{"formula": "corundum (aluminum(III) oxide)", "case": "Ir at an interstitial site, charge +1, atom: Ir with 6 O at 2.01 to 2.54 Å and 2 Al at 2.20 to 2.36 Å, part of the defect", "xc": "HSE06 ΔSCF on r2SCAN geometries", "remark": "such values missed their lab check, which had only other elements; the frozen core may make Ir's shifts too large", "Ir 4f BE shift referenced to the iridium-on-aluminum defect with charge 0 [eV]": -1.61}